Relaxed structures from a DFT study of Cr on Ga's site at the perfect screw dislocation in GaAs (F-43m)

They can include metastable forms and reference structures, such as a clean host or a free molecule. Learned potentials proposed many of the starting structures, and made any amorphous part.

The defect in the dipole's cell (As288CrGa287, net moment 3 μB), relaxed in r2SCAN:
576
Lattice="21.2493 -19.6576 2.0034 20.655 19.6576 -2.0062 0 0 16.0337" pbc="T T T"
Ga 30.108 10.23 -0.963
As 13.842 9.346 -0.754
As 27.778 9.463 -0.751
Ga 13.839 6.891 -0.681
As 25.47 6.179 -0.563
Ga 16.154 10.183 -0.602
Ga 23.125 10.26 -0.567
As 16.151 12.64 -0.569
Ga 25.429 13.558 -0.589
As 18.512 6.125 -0.509
Ga 20.823 6.965 -0.49
As 20.811 9.421 -0.532
As 23.114 12.717 -0.505
Ga 18.461 13.478 -0.475
Ga 18.541 3.672 -0.364
As 18.436 15.932 -0.327
Ga 20.735 16.785 -0.293
Ga 40.718 0.401 0.031
As 20.656 19.234 -0.025
Ga 5.786 0.483 0.117
Ga 30.061 0.544 0.267
As 25.703 -3.657 0.378
Ga 14.123 -2.955 0.383
As 5.687 2.922 0.389
Ga 28.02 -2.815 0.461
Ga 35.966 3.627 0.478
Ga 8.003 3.696 0.622
As 11.853 -3.882 0.697
As 8.01 6.163 0.733
As 30.406 -6.939 0.827
Ga 11.811 -6.298 0.779
As 33.664 2.752 0.754
Ga 31.293 6.95 0.923
As 10.336 9.405 0.976
As 31.294 9.411 0.991
As 9.46 -6.971 1.126
Ga 10.33 6.943 1.059
Ga 32.712 -6.12 1.177
As 28.946 6.252 1.222
Ga 12.665 10.185 1.197
As 32.691 -3.625 1.252
As 12.727 2.784 1.329
Ga 28.956 3.83 1.299
Ga 26.617 10.279 1.296
As 15.018 6.092 1.369
Ga 24.305 6.997 1.448
As 17.324 9.382 1.418
As 24.298 9.453 1.421
As 26.616 12.741 1.367
Ga 14.97 13.485 1.404
Ga 7.039 -2.768 1.532
Ga 35.01 -2.83 1.535
Ga 15.031 3.634 1.517
As 21.993 6.156 1.522
Ga 17.332 6.925 1.471
Ga 19.637 10.219 1.473
As 19.624 12.673 1.523
Ga 21.934 13.515 1.523
As 4.738 -3.64 1.589
As 26.669 2.905 1.575
As 10.712 -0.568 1.662
As 19.713 2.852 1.676
Ga 22.016 3.7 1.661
As 21.897 15.968 1.683
As 34.894 -0.356 1.875
Ga 12.946 0.369 1.918
Ga 26.638 0.437 1.884
As 17.506 -0.452 2.021
As 24.363 -0.395 1.97
Ga 2.279 0.438 2.009
Ga 19.799 0.404 1.964
Ga 37.233 0.396 2.037
As 6.955 -0.333 2.1
As 20.002 -16.807 2.306
Ga 22.306 -15.953 2.315
As 22.2 -3.69 2.283
Ga 17.572 -2.903 2.273
Ga 24.503 -2.836 2.317
As 19.924 -6.986 2.443
Ga 22.234 -6.143 2.443
As 15.271 -3.751 2.405
As 37.18 2.834 2.418
Ga 4.532 3.73 2.411
As 22.283 -13.499 2.45
Ga 17.63 -12.739 2.504
Ga 24.595 -12.662 2.52
As 24.594 -10.204 2.547
Ga 19.935 -9.442 2.496
Ga 15.281 -6.204 2.543
As 15.312 -13.569 2.613
As 17.621 -10.281 2.551
As 26.912 -6.904 2.599
As 29.271 -3.626 2.599
Ga 10.611 -2.913 2.616
Ga 26.907 -9.36 2.676
As 9.175 3.012 2.724
Ga 12.967 -9.475 2.769
As 12.97 -7.026 2.779
Ga 29.243 -6.095 2.774
Ga 32.48 3.691 2.806
Ga 30.061 0.608 2.89
As 32.475 6.142 2.876
Ga 30.113 10.248 3.049
Ga 9.074 0.607 3.071
As 11.523 6.109 3.131
As 33.915 -7.016 3.177
Ga 8.289 -6.1 3.194
Ga 11.524 3.642 3.228
Ga 31.572 -2.901 3.334
As 30.136 3.013 3.255
Ga 13.841 6.921 3.328
Ga 27.783 7.011 3.279
As 13.83 9.384 3.254
As 27.784 9.466 3.274
As 8.314 -3.629 3.367
As 25.47 6.187 3.447
Ga 16.148 10.203 3.397
Ga 23.122 10.253 3.442
As 16.137 12.664 3.425
Ga 25.426 13.548 3.412
As 36.202 -3.706 3.527
As 18.505 6.114 3.498
Ga 20.817 6.958 3.516
As 20.808 9.413 3.475
As 23.112 12.708 3.501
Ga 18.452 13.489 3.532
As 16.219 2.811 3.581
Ga 18.53 3.658 3.645
Ga 25.491 3.732 3.562
Ga 38.515 -2.894 3.691
Ga 3.542 -2.833 3.653
As 23.188 2.889 3.683
As 18.421 15.943 3.681
Ga 20.724 16.793 3.719
As 27.933 -0.329 3.868
As 3.384 -0.394 3.996
As 20.967 -0.422 3.99
As 38.466 -0.445 3.969
Ga 16.266 0.372 3.964
Ga 23.247 0.44 3.955
Ga 40.755 0.408 4.013
As 20.639 19.241 4.005
As 13.938 -0.482 4.069
Ga 5.651 0.438 4.08
Ga 33.93 0.396 4.057
As 23.478 -16.771 4.294
Ga 18.833 -15.986 4.344
As 18.74 -3.724 4.291
Ga 21.04 -2.87 4.258
As 31.696 -0.561 4.299
Ga 18.764 -6.177 4.441
As 25.695 -3.637 4.382
Ga 14.079 -2.926 4.39
Ga 27.998 -2.765 4.433
As 5.708 2.906 4.399
As 18.807 -13.532 4.486
As 25.761 -13.474 4.53
Ga 21.118 -12.692 4.465
As 21.108 -10.236 4.502
Ga 23.422 -9.397 4.535
As 16.455 -7.017 4.533
As 23.413 -6.939 4.472
Ga 35.984 3.644 4.485
Ga 16.461 -9.47 4.572
Ga 25.729 -6.096 4.558
Ga 14.149 -12.747 4.665
Ga 28.075 -12.654 4.699
As 14.149 -10.298 4.725
As 28.076 -10.202 4.702
As 11.745 -3.661 4.683
As 33.679 2.801 4.689
Ga 7.996 3.832 4.682
As 30.412 -6.968 4.841
Ga 11.759 -6.146 4.779
As 7.987 6.254 4.756
Ga 30.402 -9.423 4.929
Ga 31.278 6.958 4.936
As 10.338 9.41 4.986
As 31.287 9.415 5.003
As 9.451 -6.945 5.142
Ga 10.333 6.953 5.066
Ga 32.763 -6.293 5.183
As 28.962 6.166 5.243
Ga 12.665 10.181 5.241
As 32.807 -3.877 5.254
Ga 28.957 3.698 5.347
Ga 26.604 10.289 5.303
As 12.72 2.735 5.367
As 15.012 6.075 5.372
As 17.32 9.381 5.416
As 24.293 9.448 5.431
As 26.6 12.741 5.38
Ga 14.98 13.447 5.437
Ga 7.058 -2.811 5.507
Ga 15.028 3.61 5.532
As 21.987 6.157 5.53
Ga 17.327 6.92 5.475
Ga 24.299 6.992 5.459
Ga 19.636 10.218 5.478
As 19.626 12.676 5.525
Ga 21.939 13.519 5.528
As 4.744 -3.656 5.59
Ga 35.074 -2.942 5.571
As 26.642 2.924 5.584
Ga 9.037 0.554 5.677
As 19.711 2.852 5.681
Ga 22.015 3.703 5.665
As 21.906 15.975 5.684
Ga 26.743 0.483 5.844
As 35.143 -0.497 5.941
Ga 19.784 0.402 5.939
As 17.501 -0.459 5.968
As 6.828 -0.39 6.032
As 24.439 -0.38 5.975
Ga 37.384 0.382 6.036
Ga 12.851 0.329 6.133
Ga 2.278 0.438 6.058
As 20.011 -16.803 6.31
Ga 22.312 -15.957 6.319
As 22.21 -3.681 6.298
Ga 17.562 -2.907 6.268
Ga 24.513 -2.822 6.332
As 15.263 -3.758 6.386
As 37.198 2.816 6.412
Ga 4.53 3.728 6.394
As 22.289 -13.502 6.457
Ga 17.634 -12.728 6.516
Ga 24.599 -12.663 6.53
Ga 19.94 -9.435 6.508
As 19.929 -6.979 6.456
Ga 15.278 -6.211 6.538
Ga 22.241 -6.136 6.455
As 15.32 -13.557 6.631
As 17.626 -10.272 6.565
As 24.59 -10.208 6.555
As 26.9 -6.929 6.601
As 29.222 -3.655 6.572
Ga 12.962 -9.475 6.746
Ga 26.908 -9.387 6.678
As 12.96 -7.022 6.728
As 9.168 2.868 6.656
Ga 29.22 -6.113 6.77
Ga 10.609 -3.015 6.83
Ga 32.434 3.651 6.814
As 31.648 -0.586 6.889
As 32.46 6.114 6.873
Ga 31.56 -3.015 7.136
As 10.696 -0.589 7.086
As 11.507 6.1 7.135
Ga 30.105 10.239 7.061
Ga 8.268 -6.108 7.216
Ga 11.478 3.638 7.204
As 33.914 -7.026 7.25
As 30.12 2.88 7.333
Ga 13.839 6.887 7.335
Ga 27.773 7.02 7.255
As 13.842 9.34 7.261
As 27.776 9.467 7.268
As 8.271 -3.651 7.407
Ga 16.156 10.175 7.411
As 16.153 12.629 7.442
Ga 25.429 13.557 7.429
As 18.51 6.127 7.506
As 25.467 6.181 7.455
Ga 20.822 6.965 7.527
As 20.81 9.421 7.484
Ga 23.125 10.26 7.45
As 23.113 12.717 7.511
Ga 18.46 13.475 7.542
As 36.215 -3.759 7.583
As 16.242 2.818 7.598
Ga 25.484 3.726 7.598
Ga 38.513 -2.907 7.718
Ga 3.556 -2.826 7.655
As 23.178 2.889 7.69
Ga 18.541 3.673 7.652
As 18.434 15.929 7.693
Ga 20.733 16.783 7.726
As 27.777 -0.394 7.943
Ga 33.798 0.332 7.855
Ga 23.23 0.438 7.932
As 38.455 -0.461 8.032
As 3.478 -0.383 8.016
As 20.934 -0.418 7.985
Ga 16.431 0.382 7.968
As 20.644 19.231 8.007
As 14.189 -0.503 8.057
Ga 40.733 0.402 8.052
Ga 5.783 0.48 8.137
As 23.474 -16.768 8.309
As 18.723 -3.719 8.297
Ga 21.025 -2.867 8.262
Ga 29.981 0.562 8.284
Ga 18.84 -15.987 8.352
Ga 18.753 -6.174 8.449
As 25.696 -3.659 8.394
Ga 14.123 -2.953 8.401
As 5.685 2.92 8.408
As 18.811 -13.535 8.492
As 25.764 -13.474 8.543
Ga 21.12 -12.696 8.47
As 21.109 -10.241 8.51
Ga 23.421 -9.403 8.544
As 16.441 -7.012 8.543
As 23.41 -6.949 8.482
Ga 28.008 -2.814 8.469
Ga 35.977 3.607 8.469
Ga 16.448 -9.469 8.582
Ga 25.723 -6.113 8.565
As 33.669 2.732 8.647
Ga 8.001 3.693 8.64
Ga 14.131 -12.741 8.672
Ga 28.071 -12.634 8.743
As 14.126 -10.279 8.733
As 28.075 -10.186 8.728
As 11.854 -3.88 8.715
As 30.401 -6.953 8.843
Ga 11.812 -6.295 8.798
As 8.007 6.158 8.75
Ga 30.408 -9.416 8.94
Ga 31.288 6.954 8.943
As 10.333 9.396 8.993
As 31.293 9.412 9.013
As 9.46 -6.965 9.146
Ga 10.328 6.936 9.076
Ga 32.711 -6.157 9.196
As 28.941 6.255 9.239
Ga 12.664 10.168 9.217
As 32.7 -3.677 9.272
As 12.727 2.784 9.346
Ga 28.951 3.834 9.311
Ga 26.617 10.279 9.315
As 15.017 6.091 9.387
As 17.323 9.38 9.436
As 24.297 9.453 9.439
As 26.616 12.74 9.386
Ga 14.978 13.436 9.431
Ga 15.031 3.634 9.535
As 21.993 6.156 9.54
Ga 17.332 6.924 9.488
Ga 24.305 6.997 9.467
Ga 19.636 10.217 9.49
As 19.623 12.672 9.541
Ga 21.933 13.513 9.541
As 4.737 -3.641 9.607
Ga 35.03 -2.931 9.576
Ga 7.039 -2.77 9.551
As 26.664 2.904 9.591
As 10.712 -0.567 9.68
As 19.713 2.853 9.694
Ga 22.016 3.7 9.68
As 21.896 15.966 9.701
As 34.895 -0.49 9.904
Ga 12.946 0.369 9.935
Ga 26.604 0.435 9.898
As 17.506 -0.452 10.039
As 24.338 -0.399 9.99
Ga 2.27 0.436 10.035
Ga 19.8 0.405 9.983
Ga 37.214 0.37 10.031
As 6.955 -0.335 10.119
As 20.006 -16.807 10.324
Ga 22.308 -15.954 10.334
As 22.195 -3.693 10.3
Ga 17.572 -2.903 10.291
Ga 24.496 -2.839 10.333
As 15.271 -3.751 10.422
As 37.162 2.81 10.425
Ga 4.529 3.727 10.43
As 22.283 -13.5 10.468
Ga 17.624 -12.744 10.519
Ga 24.594 -12.665 10.538
Ga 19.933 -9.445 10.513
As 19.921 -6.989 10.46
Ga 22.231 -6.146 10.46
As 15.308 -13.585 10.623
As 17.619 -10.286 10.567
As 24.59 -10.207 10.564
As 26.904 -6.913 10.615
Ga 15.281 -6.204 10.561
As 29.254 -3.643 10.605
Ga 10.611 -2.913 10.634
Ga 26.903 -9.367 10.693
As 9.174 3.012 10.741
Ga 12.967 -9.475 10.788
As 12.97 -7.026 10.798
Ga 29.233 -6.109 10.787
Ga 32.478 3.625 10.79
Ga 30.015 0.603 10.87
As 32.479 6.092 10.872
Ga 9.074 0.607 11.088
Ga 30.115 10.24 11.072
As 33.915 -7.04 11.2
Ga 8.289 -6.101 11.215
Ga 11.524 3.64 11.246
As 11.522 6.107 11.15
Ga 31.556 -2.949 11.324
As 30.127 3 11.265
Ga 13.841 6.918 11.348
Ga 27.785 7.008 11.3
As 13.83 9.38 11.276
As 27.785 9.464 11.294
As 8.314 -3.63 11.386
Ga 16.15 10.192 11.423
Ga 25.426 13.548 11.43
As 18.504 6.114 11.517
As 25.471 6.185 11.466
Ga 20.817 6.957 11.534
As 20.808 9.413 11.493
Ga 23.122 10.252 11.459
As 16.14 12.649 11.457
As 23.112 12.708 11.518
As 36.218 -3.773 11.556
As 16.219 2.811 11.599
Ga 25.493 3.73 11.581
Ga 18.452 13.484 11.551
Ga 38.51 -2.907 11.715
Ga 3.541 -2.835 11.671
As 23.189 2.888 11.703
Ga 18.53 3.658 11.663
As 18.42 15.939 11.704
Ga 20.722 16.79 11.738
As 27.91 -0.339 11.875
As 38.412 -0.459 11.998
As 3.383 -0.396 12.016
As 20.965 -0.423 12.012
Ga 16.266 0.372 11.982
Ga 23.245 0.439 11.981
Ga 40.715 0.398 12.041
As 20.628 19.238 12.021
As 13.938 -0.482 12.087
Ga 33.899 0.33 12.06
Ga 5.65 0.438 12.099
As 31.655 -0.602 12.215
As 23.473 -16.774 12.316
As 18.739 -3.727 12.309
Ga 21.039 -2.872 12.277
Ga 18.819 -16.002 12.359
As 25.69 -3.642 12.397
Ga 14.078 -2.927 12.408
Ga 27.992 -2.774 12.445
As 5.707 2.906 12.417
As 18.798 -13.545 12.502
As 25.758 -13.478 12.549
Ga 21.11 -12.7 12.481
As 21.103 -10.243 12.519
As 16.453 -7.023 12.55
As 23.409 -6.944 12.489
Ga 18.762 -6.181 12.459
Ga 35.975 3.62 12.499
Ga 16.457 -9.478 12.589
Ga 23.418 -9.402 12.552
Ga 25.724 -6.102 12.575
Ga 14.145 -12.766 12.675
Ga 28.072 -12.66 12.716
As 14.146 -10.313 12.74
As 28.071 -10.208 12.72
As 11.744 -3.662 12.7
As 33.677 2.749 12.689
Ga 7.996 3.832 12.7
Ga 11.759 -6.148 12.798
As 7.987 6.254 12.774
Ga 30.397 -9.432 12.945
As 30.401 -6.98 12.856
Ga 31.293 6.916 12.948
As 10.337 9.412 13.004
As 31.293 9.384 13.019
Ga 10.333 6.954 13.084
As 9.453 -6.951 13.163
Ga 32.751 -6.312 13.197
As 32.788 -3.901 13.26
As 28.967 6.155 13.261
Ga 12.663 10.186 13.261
Ga 26.605 10.288 13.321
As 12.72 2.734 13.385
Ga 28.965 3.688 13.367
As 15.012 6.074 13.391
As 17.322 9.378 13.441
As 24.293 9.448 13.448
As 26.6 12.74 13.397
Ga 7.059 -2.811 13.524
As 21.988 6.156 13.548
Ga 17.328 6.918 13.496
Ga 24.3 6.991 13.477
Ga 19.637 10.217 13.496
As 19.628 12.675 13.544
Ga 14.976 13.454 13.462
Ga 21.94 13.519 13.545
As 4.745 -3.657 13.606
Ga 35.062 -2.994 13.567
As 26.649 2.918 13.602
Ga 15.028 3.609 13.55
Ga 9.039 0.554 13.694
As 19.712 2.851 13.699
Ga 22.016 3.703 13.683
As 21.909 15.975 13.701
Ga 26.76 0.477 13.869
As 35.042 -0.58 13.986
As 17.501 -0.461 13.986
As 6.831 -0.39 14.048
As 24.45 -0.381 14
Ga 19.784 0.401 13.96
Ga 12.851 0.329 14.15
Ga 37.29 0.349 14.077
Ga 2.27 0.438 14.074
As 19.992 -16.812 14.331
Ga 22.298 -15.965 14.339
As 22.212 -3.683 14.316
Ga 17.562 -2.909 14.285
As 15.262 -3.762 14.403
Ga 24.516 -2.825 14.35
As 37.163 2.797 14.444
Ga 4.528 3.729 14.41
As 22.282 -13.509 14.475
Ga 17.626 -12.739 14.532
Ga 24.594 -12.667 14.547
Ga 19.935 -9.44 14.525
As 19.928 -6.983 14.474
Ga 22.239 -6.139 14.472
As 15.313 -13.577 14.644
As 17.622 -10.281 14.581
As 24.586 -10.212 14.572
As 26.897 -6.932 14.617
Ga 15.277 -6.215 14.555
As 29.213 -3.66 14.585
Ga 26.905 -9.39 14.695
As 12.959 -7.03 14.744
As 9.17 2.868 14.673
Ga 12.961 -9.485 14.76
Ga 29.217 -6.116 14.786
Ga 10.609 -3.015 14.847
As 31.682 -0.588 14.758
Ga 32.456 3.588 14.861
As 32.475 6.073 14.898
Ga 31.545 -2.999 15.131
As 10.696 -0.59 15.103
Ga 8.268 -6.109 15.233
Ga 11.479 3.64 15.221
As 11.508 6.102 15.152
As 33.909 -7.018 15.27
Ga 27.778 7.015 15.272
As 8.271 -3.651 15.424
As 30.126 2.868 15.358
As 36.203 -3.75 15.606
As 16.242 2.817 15.614
Ga 25.489 3.723 15.615
Ga 38.504 -2.906 15.737
Ga 3.558 -2.826 15.671
As 23.181 2.887 15.707
Cr 33.704 0.412 15.858
As 3.482 -0.382 16.026
As 20.94 -0.419 16.004
As 27.829 -0.393 15.965
Ga 16.429 0.381 15.985
Ga 23.238 0.437 15.953
As 14.188 -0.504 16.074
As 38.435 -0.46 16.051
As 23.47 -16.769 16.325
As 18.724 -3.72 16.314
Ga 21.027 -2.868 16.279
Ga 18.814 -16.003 16.374
As 18.801 -13.546 16.51
Ga 21.112 -12.702 16.487
As 21.106 -10.246 16.527
As 23.411 -6.949 16.499
Ga 18.752 -6.176 16.466
As 25.764 -13.473 16.559
Ga 16.447 -9.473 16.598
Ga 23.419 -9.405 16.561
As 16.44 -7.015 16.559
Ga 25.726 -6.112 16.583
Ga 14.134 -12.75 16.687
As 14.125 -10.286 16.749
As 28.078 -10.18 16.745
Ga 28.072 -12.631 16.76
Ga 30.411 -9.405 16.957
